Measurements on SiC (4H, P63mc) find an electron mobility of 1000 cm²/(V s) (in the basal plane, 298 K, low doping) and an electron mobility of 1000 cm²/(V s) (bulk mobility). According to PBEsol on HSE06 bands + SOC, 2H-silicon carbide (remark: doubtful) has a basal-plane electron mobility at room temperature of 1400 cm2/V·s and an average μ<sub>e</sub> perpendicular to the stress direction at room temperature of 1400 cm2/V·s. According to PBEsol on HSE06 bands + SOC, ScAlN2 (space group R-3m) (at 12 GPa) has a basal-plane electron mobility at room temperature of 651.4 cm2/V·s, a directionally averaged hole mobility at room temperature of 427.2 cm2/V·s, a 300 K ab-plane hole mobility μ<sub>h</sub> of 249.8 cm2/V·s and a hole mobility along the c axis at room temperature of 782.1 cm2/V·s. According to PBEsol on HSE06 bands + SOC, ScAgSe<sub>2</sub> (space group C2/m) has a basal-plane electron mobility at room temperature of 45.26 cm2/V·s, an electron mobility parallel to c at room temperature of 29.96 cm2/V·s, a directionally averaged hole mobility at room temperature of 156.4 cm2/V·s, a 300 K ab-plane hole mobility μ<sub>h</sub> of 179.5 cm2/V·s and a hole mobility along the c axis at room temperature of 110.2 cm2/V·s.